Compound & System & Method & Remark & Result \\
\hline
CH2CH2OH adsorbed on Ru(0001) precovered with 4.9 C2H5 per nm² & 1.02 nm² cell & rev-vdW-DF2 & the layer has a lower arrangement that the search missed; the search may have missed a lower arrangement of the layer & net Bader charge on the adsorbate -0.30 e; work function change on adsorption -0.20 eV; highest harmonic wavenumber of the adsorbate 3556 cm-1 \\
step Si$_{2}$H$_{6}$* + F* → SiH$_{3}$SiH$_{2}$* + HF* on Si-terminated TaSi$_{2}$(10-12) at a pre-existing F coverage of 15.7 per nm² & supercell area of 1.53 nm² & rev-vdW-DF2 & not checked against measurements; the surface itself rearranges; the layer rearranges into a lower form than its reference; it may split as it lands; the layer rearranges into a higher form than its reference, and a lower one may exist; an adsorbed state may be short-lived; the layer has a lower arrangement that the search missed; the search may have missed a lower arrangement of the layer; may include a further rebuilding of the surface & reaction energy (each species adsorbed separately) 1.37 eV \\